RPBE//rev-vdW-DF2 run on dissociation of adsorbed RuF5 into adsorbed RuF4 and adsorbed F on the Al-terminated (100) surface of RuAl precovered with 11.2 F per nm², 1.07 nm² of surface per periodic cell (remark: the surface itself rearranges; the layer rearranges into a higher form than its reference, and a lower one may exist; any barrier to entering the layer is left out) finished: energy of the transition state relative to the gas-phase reactant = -2.17 eV
r2SCAN run on Ca solute atom at the [001] symmetric tilt Σ5 (310) grain boundary in face-centred cubic Cu, area per solute atom of 0.81 nm² (remark: this method missed its lab check) finished: segregation energy from a substitutional site in bulk Cu (negative if bound) (most stable site) = -2.08 eV
RPBE on r2SCAN geometries run on rearranged form of amorphous Si3N4 with NH2 and NH, then modified (added HCl: 3.4 per nm²), recoil ejection of SiCl(NH2) from the surface, kick along the outward normal to the group SiCl(NH2) as a whole, which has 2 Si-N bonds to the surface and whose Si lies 1.89 Å below the highest atom, 1.16 nm² cell at 0 K (remark: not checked against measurements; a learned potential made the glass) finished: frozen-atom removal energy (to take neutral SiCl(NH2) far away with every atom frozen) = 6.65 eV
PBEsol ΔSCF on HSE06 geometries run on amorphous SiO2 on amorphous InGaZnO4, O atom (bonded to 2 In at 2.07 to 2.11 Å and 1 W at 2.22 Å; bonded to the added W; 6.0 Å into the amorphous InGaZnO4 from the other interface) at W on Ga's site with added H (charge +4; 6.8 Å into the amorphous InGaZnO4 from the interface) in a stack (remark: atoms' shifts narrowly missed their lab check; one small model of the interface; includes a wider rearrangement of the stack; an unsure alignment) finished: core-level O 1s binding-energy shift (relative to the same atom without the defect) = 1.03 eV, initial-state part of the O 1s shift (relative to the same atom without the defect) = 1.03 eV, final-state (screening) part of the O 1s shift (relative to the same atom without the defect) = 0.00 eV
B3LYP-D4/C-PCM run on the first transition state in the aqueous oxidation of the Si-Ge bond of Si(GeH3)(OH)2-GeH3 (a cluster model of SiGe) by HO2⁻, no further explicit waters, etchant at 1 mol/L, multistep oxidation; at this point: Si-O forms and H transfer finished: Si-Ge distance (bond to the leaving group) = 2.391 Å, magnitude of the imaginary frequency = 129 cm-1, Si-O distance (forming bond) = 2.469 Å, angle between the forming bond and the bond to the leaving group = 76 degrees
r2SCAN+rVV10 + harmonic transition-state theory on rescaled r2SCAN geometries and vibrations run on Ta (Im-3m), nitrogen hopping between interstitial positions, N2 atmosphere at 1 bar, treated as a dilute solid solution with no compound precipitation (remark: the same calculation in r2SCAN missed its lab check on diffusivities; beyond the dilute limit, so only a formal value) finished: log10 of the permeability in atoms/(m s) (100 °C) = 38.9, log10 of the permeability in atoms/(m s) (400 °C) = 29.6, log10 of the permeability in atoms/(m s) (800 °C) = 25.4
r2SCAN run on P-for-Nb substitution in amorphous Ni60Nb40, arithmetic mean over sites (remark: a learned potential made the glass) finished: Bader charge of P = -0.88 e, Bader volume of P = 16.5 Å³, magnetic moment of P = 0 μB, distance from P to its nearest atom = 2.29 Å
HSE06 run on 3C-SiC (F-43m), Al on Si's site next to C on Si's site, in its lowest form at each charge (remark: not checked against measurements) finished: transition level above valence band (0/-1) = 0.47 eV, pressure coefficient of the transition level's height above the valence band (0/-1) = 0 meV/GPa, pressure coefficient of the transition level's depth below the conduction band (0/-1) = -2 meV/GPa